Calculated properties

Within r²SCAN, HfPdGa2 (Cmcm) is found to have a net magnetic moment of 0.00 μB per atom.
Within r²SCAN, LaLuSe$_2$ (R$\bar{3}$m) is found to have a net magnetic moment of 0.00 μB per atom.
Within r²SCAN, Lu$_3$Mn$_4$Ge$_4$ (Immm) is found to have a net magnetic moment of 0.00 μB per atom.
Zn2HfO4 (P4322) was studied in r²SCAN, where its net magnetic moment equals 0.00 μB per atom.
LiCuS$_2$ (Cccm) was studied in r²SCAN, where its net magnetic moment equals 0.00 μB per atom.
Ba$_2$MnO$_3$ (C2/c) was studied in r²SCAN, where its net magnetic moment equals 0.00 μB per atom.
ZrNb$_7$ (R$\bar{3}$m) was studied in r²SCAN, where its net magnetic moment equals 0.00 μB per atom.
Rb2Ba(CO3)2 (R-3m) was studied in r²SCAN, where its net magnetic moment equals 0.00 μB per atom.
Ba$_6$Re$_2$ON$_6$ (R$\bar{3}$) was studied in r²SCAN, where its net magnetic moment equals 0.00 μB per atom.
Sc$_2$IrO$_6$ (P321) was studied in HSE06, where its net magnetic moment equals 0.00 μB per atom.
Within r²SCAN, Rb$_2$AsS$_3$ (P2$_1$/c) is found to have a net magnetic moment of 0.00 μB per atom.
Ca$_3$Fe$_3$(AsO$_4$)$_4$ (P2$_1$/c) was studied in r2SCAN+U, where its net magnetic moment equals 0.00 μB per atom.
Li$_2$AgF$_3$ (P$\bar{3}$m1) was studied in r2SCAN+rVV10, where its net magnetic moment equals 0.00 μB per atom.
Sr$_2$CuNiN$_2$ (P2$_1$/c) was studied in r²SCAN, where its net magnetic moment equals 0.17 μB per atom.
Within r²SCAN, K$_2$NaAlO$_3$ (P$\bar{1}$) is found to have a net magnetic moment of 0.00 μB per atom.
Ti6PdHg (Pm-3) was studied in r²SCAN (remark: the magnetic order is undecided), where its net magnetic moment equals 0.00 μB per atom.